Formula, Symmetry, Case, Theory, Result
CdSnS₂, #166, -, GGA-PBEsol, ΔEf -0.5 eV per atom
TaS₂, -, "atomically thin sheet, bilayer, parallel stacking, S above subsurface S", r²SCAN+rVV10, work function Φ 5.1 eV
PtInNb₆, #200, 1/1 SL, SevenNet-l3i5 (machine-learned potential), cell volume per atom 18 Å³/atom
CeLaBr₆, #174, -, GGA-PBE, largest local spin magnetic moment μ_spin 0.994 μB